Calculated properties

We ran r2SCAN+rVV10 on a (101)-oriented surface of Ga4Sb2S9 (space group P21/m, monoclinic) and found that its E_surf is 0.2 J/m^2.
When barium metatantalate (space group Pmc21, orthorhombic) is calculated with hybrid DFT (HSE06), the magnetic moment is 0.0 μB per atom.
We ran DFT (r2SCAN) on intermetallic ScCd2 (space group Cmcm, orthorhombic) (remark: the magnetic order is undecided) and found that its maximum magnetic moment on an individual atom is 0.24 Bohr magnetons, its magnetisation μ0M is 0.00 T, its abs(P(EF)) is 0.00 % and its min(E_non-FM) − EFM is -4 meV per magnetic atom.
In experiments on CaZrO3 (Pnma), the bulk modulus is 154 GPa. We ran DFT (r2SCAN) on cubic CaZrO3 (space group Pm-3m) and found that its bulk modulus K is 169 GPa.
When the (110) surface of Nb6RhAu (space group Pm-3) is calculated with DFT (r2SCAN), the work function Φ is 4.0 eV.
When the (010) surface of TaGa (space group Cmcm) is calculated with DFT (r2SCAN), the r2SCAN E_ads(CO2, molecular) is -0.14 eV.
When K3BiAs6Se12 (space group P-3) is calculated with DD-r2SCANH with spin-orbit coupling, the calculated band gap is 2.1 eV.
When Ta3AlC2 MAX phase is calculated with DFT (r2SCAN), the formation energy from the elements is -0.6 eV per atom.
We ran RPBE on a (10-10)-oriented surface of scandium bismuth selenide Sc3Bi2Se (space group P63/mmc, hexagonal) and found that its ΔE_N (RPBE) is -0.34 eV.
We ran G0W0 with spin-orbit coupling on the magnesium mercury sulfide Mg2HgS3 (space group Fdd2, orthorhombic) and found that its calculated band gap is 3.2 eV.
We ran DFT (r2SCAN) on a (31-1)-oriented surface of intermetallic Rh2In5 (space group C2/m, monoclinic) (remark: on (31−1), nearest to Rh) and found that its dissociative adsorption barrier of gas-phase H2 (r2SCAN) is 0.165 eV.
We ran DFT (r2SCAN) on Bi7GaSb8O32 (space group C2) and found that its mass density is 7.94 g/cc, its E_compound − E_competing phases is 37 meV per atom and its cohesive energy per atom is 4.19 eV per atom.
We ran the study of doping limits (r2SCAN, against HSE06's band edges) on Cu2BeSiTe4 (space group I-4, tetragonal) and found that its p-type Fermi level limit above Ev is -0.16 eV and its n-type Fermi-level limit below EC is 0.796 eV.
We ran DFT (r2SCAN) on Cu2ZnSiSe2S2 (space group P1, triclinic) and found that its hole effective mass in the heaviest direction is 4.68 m_e, its splitting between the top two valence bands at the VBM is 0.14 eV, its minimum VB1–VB2 splitting over states near the VBM is 0.09 eV and its splitting between the spin-up and spin-down valence band maxima is 0.00 eV.
When the sodium barium tungsten arsenide Na15Ba12WAs16 (space group P1, triclinic) is calculated with r2SCAN+rVV10, the formation energy from the elements is -0.9 eV per atom.
When the barium hafnium ruthenium oxide Ba16Hf7RuO32 (space group P4/mmm, tetragonal) is calculated with DFT-PBEsol (remark: the magnetic order is undecided), the maximum magnetic moment on an individual atom is 1.01 Bohr magnetons, the magnetisation μ0M is 0.03 T and the min(E_non-FM) − EFM is 0.0 meV per magnetic atom.